Computed values

Q: What does GFN1-xTB (tight binding) give for MoS2Se2W (P3m1) ((4+4) SL)?
A: The hole effective mass (harmonic mean over directions) is 0.931 m0.

Task: estimate the optB88-vdW result for thorium nitride bromide (ThNBr) (P4/nmm) (remark: doubtful).
Answer: hole effective mass (harmonic mean over directions) 1.060 m0

Task: estimate the rev-vdW-DF2 result for SSe2TeZn4 (P3m1) ((3+3) SL) (remark: doubtful: the gap is so narrow that the bands may be inverted).
Answer: hole effective mass (harmonic mean over directions) 0.239 m0

Q: What does DFT (PBE) give for BaO6SnSrZr (Pmm2) ((2+2) SL) (remark: doubtful)?
A: The hole effective mass (harmonic mean over directions) is 1.219 m0.

Q: What does DFT (PBE) give for CdMgO4Zn2 (Pm) ((1+1) SL)?
A: The hole effective mass (harmonic mean over directions) is 0.508 m0.

Q: What does DFT (PBE) give for LiSbSe2 (Pmmn) (remark: doubtful)?
A: The hole effective mass (harmonic mean over directions) is 0.059 m0.

Task: estimate the RPBE result for NbO8TaY2 (P2) ((1+1) SL).
Answer: hole effective mass (harmonic mean over directions) 1.832 m0

Q: What does DFT (PBE) give for S2Se2SnZr (C2) ((1+1) SL) (remark: doubtful)?
A: The hole effective mass (harmonic mean over directions) is 1.887 m0.

Q: What does DFT (PBEsol) give for CdMgS2Se2Zn2 (P3m1) ((4+4) SL)?
A: The hole effective mass (harmonic mean over directions) is 0.394 m0.

Q: What does DFT (PBE) give for yttrium scandate (YScO3) (P63/mmc) (remark: doubtful)?
A: The hole effective mass (harmonic mean over directions) is 1.412 m0.

Q: What does revPBE give for layered hexagonal scandium nitride?
A: The hole effective mass (harmonic mean over directions) is 0.346 m0.

Task: estimate the DFT (PBE) result for S2SeTeZn4 (P-4m2) ((2+2) SL).
Answer: hole effective mass (harmonic mean over directions) 0.326 m0